Computed values

- Pd$_{14}$CuAg (Amm2): r²SCAN density of states at the Fermi energy 1.07 per eV per atom
- BaAcGaS$_4$ (P2$_1$/m): r2SCAN+rVV10 energy separation between the two highest valence bands 0.26 eV
- Na$_2$CaCeBr$_8$ (P2/m): r2SCAN+rVV10 shifted to the HSE06 gap static refractive index n(0) 1.90, high-frequency dielectric constant ε$_∞$ 3.63, n at 589 nm 2.28, birefringence in the long-wavelength limit 0.043, Δn(589 nm) 0.333, E$_{onset}$ (direct absorption, α = 1/μm) 1.91 eV
- Cs$_4$SrPb$_3$F$_{12}$ (Im$\bar{3}$m): r2SCAN shifted to the HSE06 gap E$_{onset}$ (direct absorption, α = 10/μm) 5.08 eV, direct optical absorption coefficient α at λ = 589 nm 0.00 per μm, maximum theoretical PV efficiency for a 0.5-micrometer-thick absorber (direct absorption only) 0.0 %
- Sr$_2$ScNpO$_6$ (P2$_1$/c): r2SCAN shifted to the HSE06 gap refractive index at 589 nm at 10° to the c axis 2.00, RI at 589 nm (along b) 2.02, principal refractive index at 589 nm (46° from a) 2.03
- Sc2InSi2 (P4/mbm): r²SCAN nearest-neighbour spacing d(Si–Si) 2.32 Å, shortest In–Si bond length 2.75 Å, shortest Sc–Si bond length 2.79 Å
- Ca$_2$FeAuN (P4/mmm): r²SCAN 3d-projected local density of states at the Fermi level per eV per calcium atom 0.83, 3d-projected local density of states at the Fermi level per eV per iron atom 0.87, 5d-projected local density of states at the Fermi level per eV per gold atom 0.038, 2p-projected local density of states at the Fermi level per eV per nitrogen atom 0.12
- RhIrSi (F-43m): r²SCAN Rh 4d electron count per atom (filled states) 8.4, E$_F$-referenced center of mass of the occupied Rh 4d partial DOS -2.60 eV, Ir 5d electron count per atom (filled states) 8.1, E$_F$-referenced center of mass of the occupied Ir 5d partial DOS -2.84 eV, Si 3p electron count per atom (filled states) 2.7, E$_F$-referenced center of mass of the occupied Si 3p partial DOS -4.60 eV
- Li$_2$DyIO$_6$ (R$\bar{3}$): r²SCAN electron DOS effective mass 2.1 m₀, 300 K effective density of conduction-band states N$_C$ 7.8e+19 per cm³, energy difference between the first and second conduction bands 3.37 eV, hole effective mass 4.7 m₀, m*$_{DOS}$,h 13 m₀, effective density of states at the valence band edge at 300 K 1.2e+21 per cm³
- Sr(BF4)F (C2/c): r²SCAN electron DOS effective mass 0.67 m₀, 300 K effective density of conduction-band states N$_C$ 1.4e+19 per cm³, energy difference between the first and second conduction bands 1.74 eV, hole effective mass 2.2 m₀, m*$_{DOS}$,h 14 m₀, effective density of states at the valence band edge at 300 K 1.3e+21 per cm³
- Au$_6$InAl (C2/m): r²SCAN density of states at the Fermi energy 0.32 per eV per atom
- Hf$_2$TiAl (Pmma): r²SCAN absorptive part of the interband relative permittivity at 0.5 eV 53, absorptive part of the interband relative permittivity at 0.75 eV 44, absorptive part of the interband relative permittivity at 1 eV 42, absorptive part of the interband relative permittivity at 1.25 eV 33, absorptive part of the interband relative permittivity at 1.5 eV 37, absorptive part of the interband relative permittivity at 2 eV 23
- Fr$_2$NbSCl$_5$ (I4mm): r2SCAN+rVV10 basal-plane hole effective mass 5.3 m₀, c-axis hole effective mass 1.9 m₀
- Ca$_3$Ru$_4$Ge$_4$ (I$\bar{4}$3m): r²SCAN cell volume per atom 19.6 Å3/atom
- tetragonal TiRh: r²SCAN ρλ along the worst axis 8.58 ×10⁻¹⁶ Ω m²
- Na3Cu(AsO4)(CO3) (P21/m): r2SCAN+U Cu 3d electron count per atom (filled states) 9.2, band center ε_3d − E$_{VBM}$ of occupied Cu states -3.05 eV, C 2p electron count per atom (filled states) 1.4, band center ε_2p − E$_{VBM}$ of occupied C states -5.93 eV, As 4s electron count per atom (filled states) 0.5, band center ε_4s − E$_{VBM}$ of occupied As states -8.51 eV
- C3H18ClLaNO13P3 (Cc): r2SCAN+rVV10 Pugh's ratio B/G 1.89, longitudinal speed of sound 4.64 km s⁻¹, S-wave velocity V$_S$ 2.58 km s⁻¹, average elastic wave velocity v$_m$ 2.87 km s⁻¹, Debye temperature θ$_D$ 404 K, κ$_{ph}$,min 1.2 W/(m K)
- Ca5GeBi2 (Pnma): r2SCAN+rVV10 shortest Ca–Ge bond length 2.93 Å, shortest Ca–Bi bond length 3.27 Å
- Rb$_3$La$_2$YO$_6$ (C2/m): r2SCAN shifted to the HSE06 gap E$_{onset}$ (direct absorption, α = 1/μm) 4.97 eV, calculated optical absorption onset relative to E$_g$ 0.13 eV, E$_{onset}$ (direct absorption, α = 10/μm) 5.54 eV, direct optical absorption coefficient α at λ = 589 nm 0.00 per μm, maximum theoretical PV efficiency for a 0.5-micrometer-thick absorber (direct absorption only) 0.0 %
- Na$_3$Fe$_2$SbO$_6$ (C2/m): r2SCAN+U Pugh's ratio B/G 2.77, longitudinal speed of sound 5.71 km s⁻¹, S-wave velocity V$_S$ 2.82 km s⁻¹, average elastic wave velocity v$_m$ 3.17 km s⁻¹, Debye temperature θ$_D$ 419 K, κ$_{ph}$,min 1.2 W/(m K)
- Y$_5$Se$_6$ (C2/m): r2SCAN+rVV10 volume-normalised absorption cross-section of a small spherical particle in water over 400–700 nm 11 μm²/μm³, volume-normalised absorption cross-section of a small spherical particle in water over 700–1350 nm 31 μm²/μm³
- Mn$_2$Pt$_5$Si (Pbam): r²SCAN largest magnetic moment from the spin density integrated over an atomic sphere 4.11 μB, E(best non-AM order) − E(best AM order) -13 meV per magnetic atom
- K3GaSe3 (C2/m): r2SCAN+rVV10 ΔE$_{hull}$ 0.0 meV atom⁻¹, atomization energy per atom 3.25 eV per atom, mass per unit volume 3.19 g/cc
- SmPdAs (P63mc): r²SCAN density of states at the Fermi energy 0.23 per eV per atom